DFT results

1. Ti<sub>2</sub>CTe<sub>2</sub> (I4/mmm, #139): rVV10 incompressibility 46 GPa
2. Li<sub>2</sub>CdSiS<sub>4</sub> (I-4, #82): DFT (r2SCAN) incompressibility 44 GPa
3. GaY<sub>2</sub>N<sub>3</sub> (P3m1, #156): PET-OMAD-S (machine-learned potential) incompressibility 124 GPa
4. ordered Ge<sub>0.875</sub>Sn<sub>0.125</sub> (Pmn2<sub>1</sub>, #31): GFN1-xTB (tight binding) incompressibility 68 GPa